When a defect pair of N substituting for O and Cl substituting for O (NO–ClO) in baddeleyite (zirconium(IV) oxide) (charge -1, spin 1/2, on the O site with 4 Zr at a mean 2.21 Å and the O site with 3 Zr at a mean 2.09 Å, about C1 symmetry, nucleus: Cl with 3 Zr at 2.42 to 2.63 Å, 2 O at 2.63 to 2.69 Å and 1 N at 2.70 Å, part of the defect, 2.42 Å from the atom with the most spin) is calculated with DD-PBE0 on HSE06 geometries (remark: the isotropic part lacks core polarization), the ³⁵Cl isotropic hyperfine coupling constant is -2.88 MHz and the b(³⁵Cl) (with A∥ = a + 2b) is -0.38 MHz.